r2SCAN meta-GGA run on CdInAsS [R3m], (11-20) surface, 6.3 Å film finished: ionization potential (IP) = 5.6 eV
r2SCAN meta-GGA run on YSeO3F [P21/c, no. 14], (001) surface, 3.5 Å thick layer finished: ionization potential (IP) = 7.8 eV
HSE12 run on CsKZn2As2 [P-3m1], (11-20) surface, 6.3 Å film finished: ionization potential (IP) = 4.2 eV
r2SCAN meta-GGA run on ZnSrOTe [Cmc21, no. 36], (100) surface, 8.5 Å thick layer finished: ionization potential (IP) = 5.0 eV
r2SCAN meta-GGA run on LiCsI2 [Immm, no. 71], (100) surface, 11.7 Å thick layer finished: ionization potential (IP) = 5.7 eV
DFT-LDA run on Cd3BeS4 [I-42m, no. 121], (100) surface, 8.4 Å thick layer finished: ionization potential (IP) = 6.2 eV
r2SCAN meta-GGA run on tetragonal scheelite VBiO4, (101) surface, 14.0 Å thick layer finished: ionization potential (IP) = 6.3 eV
HLE17 run on Sr2SeBr2 [R-3m, no. 166], two-dimensional structure, 1L finished: ionization potential (IP) = 8.1 eV
HSEsol run on CdK2SbH [P21/m, no. 11], (010) surface, 9.6 Å thick layer finished: ionization potential (IP) = 3.7 eV
DFT (PBEsol) run on NaZnAsO4 [I-4], (100) surface, 12.8 Å film finished: ionization potential (IP) = 6.9 eV
HISS run on IrPTe [P213, no. 198], (001) surface, 9.0 Å thick layer finished: ionization potential (IP) = 5.5 eV
HLE17 run on Rb2SiH5F [I4mm, no. 107], (100) surface, 8.6 Å thick layer finished: ionization potential (IP) = 6.0 eV
optB88-vdW run on SnCdK2S4 [I-42m, no. 121], (001) surface, 6.7 Å thick layer finished: ionization potential (IP) = 6.3 eV
r2SCAN+D3(BJ) run on NpSeO5 [P21/m, no. 11], two-dimensional structure, 1L finished: ionization potential (IP) = 6.7 eV
r2SCAN meta-GGA run on MgCdS2 [Pmmn], (010) surface, 7.9 Å film finished: ionization potential (IP) = 5.5 eV
DFT (PBEsol) run on Zn3Hg2Te5 [I-4m2, no. 119], (100) surface, 4.4 Å thick layer finished: ionization potential (IP) = 5.0 eV
HSE06 hybrid DFT run on Si7C [I-42m, no. 121], (100) surface, 12.9 Å thick layer finished: ionization potential (IP) = 5.0 eV
PBEsol+D3(BJ) run on BiCuSrS3 [P21/m, no. 11], (010) surface, 5.9 Å thick layer finished: ionization potential (IP) = 4.3 eV
MVS run on CaHgBr2 [R-3m], (11-20) surface, 10.4 Å film finished: ionization potential (IP) = 4.9 eV
r2SCAN+D3(BJ) run on Pt2S3Se [Cm], sheet, 1 layer (remark: doubtful) finished: ionization potential (IP) = 6.6 eV
DFT-LDA run on CdPbBr2I2 [C2/m, no. 12], two-dimensional structure, 3-layer finished: ionization potential (IP) = 6.6 eV
DFT (PBEsol) run on lautite (CuAsS) [Pnma, no. 62], (110) surface, 5.3 Å thick layer finished: ionization potential (IP) = 5.3 eV
HSE06 hybrid DFT run on MnSr2O3F [P4/nmm, no. 129], (100) surface, 5.7 Å thick layer (remark: not the ground state) finished: ionization potential (IP) = 3.4 eV
HSE06+D3 run on WMo2SSe5 [Cm], sheet, 1 layer (remark: doubtful) finished: ionization potential (IP) = 5.8 eV
HSE06 hybrid DFT run on AgIn2SbTe2 [Cmc21], (010) surface, 11.8 Å film finished: ionization potential (IP) = 5.1 eV
DFT (PBEsol) run on SnZr4Se10, two-dimensional structure finished: ionization potential (IP) = 5.7 eV
DFT (PBEsol) run on TiLi2O3 [C2/c, no. 15], (010) surface, 8.6 Å thick layer finished: ionization potential (IP) = 6.5 eV
r2SCAN+D3(BJ) run on Mg2SiO4 [Fddd, no. 70], (010) surface, 11.6 Å thick layer finished: ionization potential (IP) = 7.6 eV
HSE06 hybrid DFT run on RbCrCl3 [C2/c], (100) surface, 12.0 Å film (remark: not the ground state) finished: ionization potential (IP) = 5.2 eV
HSE06+D3 run on HgCdAsBr [Pmma, no. 51], two-dimensional structure, 1L finished: ionization potential (IP) = 6.0 eV
HSEsol run on ZnCd2PbSe4 [Cm, no. 8], (010) surface, 4.2 Å thick layer finished: ionization potential (IP) = 6.0 eV
r2SCAN meta-GGA run on BiLaO2Te [I4mm, no. 107], (100) surface, 6.1 Å thick layer finished: ionization potential (IP) = 4.6 eV